DFT results

| Formula | Space group | Case | Functional | Remark | Result |
|---|---|---|---|---|---|
| ruthenium aluminide | #221 | Ga on the Al site | r2SCAN | not checked against measurements | relative formation energy of Ga (most stable site = 0) under extreme Ru-rich conditions, at which a native defect forms at no energy cost 0.00 eV; relative formation energy of Ga (most stable site = 0) under extreme Al-rich conditions, at which a native defect forms at no energy cost 0.40 eV; ΔEf relative to the most stable Ga site (midpoint chemical potentials) 0.00 eV |
| indium nitride | #186 | IDB*-type inversion domain boundary on the (10-10) plane, 3% tensile strain normal to the plane, including the work done against the constant normal stress | LDA on r2SCAN geometries | not checked against measurements | fault energy per unit area 186 mJ/m² |
| layered hexagonal (held flat) GaN with Lu on 16.7% of the cation sites | - | clamped to the wurtzite phase's (0001) plane at -1% biaxial strain, one quasi-random Ga40Lu8N48 cell | LDA | not checked against measurements | lattice constant a 3.205 angstrom; c-axis lattice parameter 5.143 angstrom |
| substrate-free ultrathin HfO2 film (polar orthorhombic Pmn21 parent phase, (110) orientation, 5 cation layers) | - | orientation given in the axes of a 3.4 × 5.1 × 3.8 Å cell, both faces clean | r2SCAN+rVV10 | this method missed its lab check | deviation of the cation interplanar spacing d_1,2 from its bulk value (planes indexed from the surface, averaged over the two film surfaces) -1.2 %; deviation of the cation interplanar spacing d_2,3 from its bulk value (planes indexed from the surface, averaged over the two film surfaces) 0.1 % |
| Ne/1H-WSe2 (one Ne atom, pristine free-standing monolayer) | - | - | transition-state theory on rev-vdW-DF2 on r2SCAN+rVV10 geometries | not checked against measurements; rough, by a factor of ten or more; no tunnelling | log₁₀ of the per-pore translocation rate in s⁻¹ from gas at 25 °C and 1 bar -121.0; log₁₀ of the per-pore translocation rate in s⁻¹ from gas at 400 °C and 1 bar -50.2 |
| the transition state of the gas-phase ligand exchange BBr3 + AlH3 → BHBr2 + AlH2Br | - | singlet path, step 2 of 2 | ωB97X-D3(BJ) | - | interatomic distance R(B-Br) for the bond cleaved during the reaction 2.90 angstrom; Mayer bond order of the B–Br bond broken in the reaction 0.16; interatomic distance R(Al-H) for the bond cleaved during the reaction 1.98 angstrom; Mayer bond order of the Al–H bond broken in the reaction 0.18; B-H internuclear distance for the bond formed in going from reactants to products 1.21 angstrom; bond order (Mayer) of the B–H bond formed on going from reactants to products 0.79 |
| Ag on In's site in free-standing monolayer InSe | - | - | dielectric-dependent range-separated hybrid r2SCAN | such values missed their lab check | acceptor ionization energy (-/0) 2.02 eV; (-/0) charge transition level below the CBM 1.16 eV; position of the 0/-1 defect transition level relative to E_vac -4.92 eV; (2-/-) charge transition level above the VBM 2.73 eV; (2-/-) charge transition level below the CBM 0.45 eV; position of the -1/-2 defect transition level relative to E_vac -4.22 eV |
| amorphous phase of In-Ga-Zn-O with 3:2:1 cation stoichiometry | - | In atom (bonded to 5 O; 3.66 Å from the defect) at an O vacancy holding one H (charge -1; as H on metal; the missing O was bonded to 3 In and 1 Ga; nearest metals Ga at 1.6 Å, In at 1.7 Å, In at 2.3 Å, In at 2.5 Å and Ga at 3.7 Å) | LAK on r2SCAN geometries | such values missed their lab check, which had only other elements; a learned potential made the glass; it may ionize in a larger cell; metals trap two of the electrons, and in HSE06 such forms are almost never as stable as charge +1 | ¹¹⁵In C_Q 227 MHz |
| polar orthorhombic (Pca21) ZrO2 with N on 3.12% of the anion sites and H on 3.12% of the anion sites | - | Zr32O60N2H2 supercell, zero stress | r2SCAN+rVV10 | - | average effective coordination number of H 2.9; mean bond length around H 2.206 angstrom |
| H2PO4⁻ attack on a SiF3-OSiH3 cluster representing SiO2 with Si–O bond rupture in aqueous medium | - | associative attack at 1 molar etchant, with 3 more water molecules included explicitly | ωB97M-V/C-PCM//B3LYP-D4 | this method missed its lab check; in ωB97M-V/SMD it lies below a neighboring minimum, so is no barrier from that side | Gibbs free energy of the fourth transition state (H transfer) relative to the separated reactants at 25 °C -11.9 kJ mol⁻¹ |
| (101) facet of SiO2 (α-cristobalite) terminated by NH2 at an areal density of 4.9 nm⁻² | - | band of the antisymmetric Hf-Cl stretch of Cl bonded to Hf (one mode per cell) at the reacting site after the step N-H* + HfCl4 → N-HfCl3* + HCl, 1.6 nm² surface cell | PBEsol | such values missed their lab check in r2SCAN+rVV10; one of several forms of this termination; the product may have lower forms; less sure, as it couples to atoms that were held | harmonic frequency ω 309 cm-1 |
| one Ga atom on free-standing monolayer 1H-WSe2 with one Se vacancy in the upper face | - | - | rev-vdW-DF2 on r2SCAN+rVV10 geometries | the same calculation in r2SCAN+rVV10 missed its lab check | E_ads at the most favorable site, referenced to the isolated atom, positive for binding 1.87 eV; transition-state energy for penetration relative to the free atom 2.05 eV; energy change from an adatom on the pristine sheet to the most stable site -1.11 eV; transition-state energy for passing through the sheet, relative to an adatom on the pristine sheet 2.81 eV |
| gas-phase dissociative electron attachment e⁻ + MgMe2 → MgMe + CH3⁻ | - | - | r2SCAN-D4//ωB97X-D3(BJ) | not checked against measurements | thermodynamic threshold energy at 0 K 2.57 eV |
| unsupported 6-cation-layer slab model of the brookite TiO2 (100) surface | - | indexing cell 9.2 × 5.4 × 5.1 Å, biaxial strain: -2%, adsorbates: none | r2SCAN on r2SCAN+rVV10 geometries | not checked against measurements; these methods wrongly put other TiO2 phases below rutile | energy relative to the bulk rutile (P42/mnm) phase without strain 363.7 meV per cation; energy of the equally strained crystal that it was cut from relative to the bulk rutile (P42/mnm) phase without strain -0.8 meV per cation |
| gas-phase reaction HfCl3(NMe2) → HfCl2(NMe2) + Cl | - | - | a collision-limit estimate on r2SCAN-D4//PBE0-D3(BJ) | not checked against measurements | maximum possible log10 k∞ at 200 °C, k∞ in s⁻¹ -39.6; maximum possible log10 k∞ at 300 °C, k∞ in s⁻¹ -29.8; maximum possible log10 k∞ at 400 °C, k∞ in s⁻¹ -22.9 |
| sphalerite zinc telluride | - | Cd on the Zn site, neutral charge state | PBEsol (partly with r2SCAN force constants) + T-matrix | not checked against measurements; a lower structure may have been missed; this charge state may not be the stable one | resonance frequency for phonon scattering 1.2 THz |